Cs₂TlCd₂F₇ (cesium thallium cadmium fluoride) (I4/mmm, no. 139) was studied in r2SCAN shifted to the HSE06 gap, where its absorption threshold for vertical transitions at α = 1 μm⁻¹ equals 6.21 eV, its computed energy difference ΔE (absorption onset minus band gap) equals 0.45 eV, its absorption threshold for vertical transitions at α = 10 μm⁻¹ equals 6.27 eV, its direct absorption coefficient at 589 nm equals 0.00 per μm and its ideal solar conversion efficiency of a 0.5 micron thick PV cell without phonon-assisted absorption equals 0.0 %.
CsLi₄NbO₅ (cesium lithium niobium oxide) (P1̄, no. 2) was studied in r2SCAN shifted to the HSE06 gap, where its absorption threshold for vertical transitions at α = 1 μm⁻¹ equals 5.59 eV, its computed energy difference ΔE (absorption onset minus band gap) equals 0.33 eV, its absorption threshold for vertical transitions at α = 10 μm⁻¹ equals 5.86 eV, its direct absorption coefficient at 589 nm equals 0.00 per μm and its ideal solar conversion efficiency of a 0.5 micron thick PV cell without phonon-assisted absorption equals 0.0 %.
Within r2SCAN shifted to the HSE06 gap, Rb₃B₁₂H₁₂Br (R3̄m, no. 166) is found to have an absorption threshold for vertical transitions at α = 1 μm⁻¹ of 6.25 eV, a computed energy difference ΔE (absorption onset minus band gap) of 0.14 eV, an absorption threshold for vertical transitions at α = 10 μm⁻¹ of 7.24 eV, a direct absorption coefficient at 589 nm of 0.00 per μm and an ideal solar conversion efficiency of a 0.5 micron thick PV cell without phonon-assisted absorption of 0.0 %.
Ba2CuGe2O7 (P-421m) was studied in r2SCAN shifted to the HSE06 gap, where its absorption threshold for vertical transitions at α = 1 μm⁻¹ equals 3.98 eV, its computed energy difference ΔE (absorption onset minus band gap) equals 0.03 eV, its absorption threshold for vertical transitions at α = 10 μm⁻¹ equals 4.00 eV, its direct absorption coefficient at 589 nm equals 0.00 per μm and its ideal solar conversion efficiency of a 0.5 micron thick PV cell without phonon-assisted absorption equals 0.0 %.
BiPO₄ (Pmn2₁, no. 31) was studied in r2SCAN shifted to the HSE06 gap+SOC, where its absorption threshold for vertical transitions at α = 1 μm⁻¹ equals 3.82 eV, its computed energy difference ΔE (absorption onset minus band gap) equals 0.11 eV, its absorption threshold for vertical transitions at α = 10 μm⁻¹ equals 4.06 eV, its direct absorption coefficient at 589 nm equals 0.00 per μm and its ideal solar conversion efficiency of a 0.5 micron thick PV cell without phonon-assisted absorption equals 0.2 %.
Within r2SCAN+U+rVV10 shifted to the HSE06 gap, Cs4Mn3Cl10 (I4/mmm) is found to have an absorption threshold for vertical transitions at α = 1 μm⁻¹ of 5.68 eV, a computed energy difference ΔE (absorption onset minus band gap) of 0.31 eV, an absorption threshold for vertical transitions at α = 10 μm⁻¹ of 5.78 eV, a direct absorption coefficient at 589 nm of 0.00 per μm and an ideal solar conversion efficiency of a 0.5 micron thick PV cell without phonon-assisted absorption of 0.0 %.
wolframite-type ScTaO4 (P2/c) was studied in r2SCAN shifted to the HSE06 gap, where its absorption threshold for vertical transitions at α = 1 μm⁻¹ equals 5.90 eV, its computed energy difference ΔE (absorption onset minus band gap) equals 0.06 eV, its absorption threshold for vertical transitions at α = 10 μm⁻¹ equals 6.12 eV, its direct absorption coefficient at 589 nm equals 0.00 per μm and its ideal solar conversion efficiency of a 0.5 micron thick PV cell without phonon-assisted absorption equals 0.0 %.
Within r2SCAN+rVV10 shifted to the HSE06 gap, KLi2CuI4 (I-42m) is found to have an absorption threshold for vertical transitions at α = 1 μm⁻¹ of 4.11 eV, a computed energy difference ΔE (absorption onset minus band gap) of 0.04 eV, an absorption threshold for vertical transitions at α = 10 μm⁻¹ of 4.74 eV, a direct absorption coefficient at 589 nm of 0.00 per μm and an ideal solar conversion efficiency of a 0.5 micron thick PV cell without phonon-assisted absorption of 0.0 %.
Within r2SCAN shifted to the HSE06 gap, TlNpS₂O₈ (C2/m, no. 12) is found to have an absorption threshold for vertical transitions at α = 1 μm⁻¹ of 5.06 eV, a computed energy difference ΔE (absorption onset minus band gap) of 1.20 eV, an absorption threshold for vertical transitions at α = 10 μm⁻¹ of 6.07 eV, a direct absorption coefficient at 589 nm of 0.00 per μm and an ideal solar conversion efficiency of a 0.5 micron thick PV cell without phonon-assisted absorption of 0.0 %.
Within r2SCAN shifted to the HSE06 gap, Ca₄N₂ClF (R3̄m, no. 166) is found to have an absorption threshold for vertical transitions at α = 1 μm⁻¹ of 3.34 eV, a computed energy difference ΔE (absorption onset minus band gap) of 0.02 eV, an absorption threshold for vertical transitions at α = 10 μm⁻¹ of 3.60 eV, a direct absorption coefficient at 589 nm of 0.00 per μm and an ideal solar conversion efficiency of a 0.5 micron thick PV cell without phonon-assisted absorption of 2.1 %.
TlIF₆ (R3̄m, no. 166) was studied in r2SCAN shifted to the HSE06 gap+SOC, where its absorption threshold for vertical transitions at α = 1 μm⁻¹ equals 4.34 eV, its computed energy difference ΔE (absorption onset minus band gap) equals 0.25 eV, its absorption threshold for vertical transitions at α = 10 μm⁻¹ equals 4.41 eV, its direct absorption coefficient at 589 nm equals 0.00 per μm and its ideal solar conversion efficiency of a 0.5 micron thick PV cell without phonon-assisted absorption equals 0.0 %.
FeF₆ (iron fluoride) (C2/c, no. 15) was studied in r2SCAN+U+rVV10 shifted to the HSE06 gap, where its absorption threshold for vertical transitions at α = 1 μm⁻¹ equals 2.98 eV, its computed energy difference ΔE (absorption onset minus band gap) equals 0.05 eV, its absorption threshold for vertical transitions at α = 10 μm⁻¹ equals 3.38 eV, its direct absorption coefficient at 589 nm equals 0.00 per μm and its ideal solar conversion efficiency of a 0.5 micron thick PV cell without phonon-assisted absorption equals 4.0 %.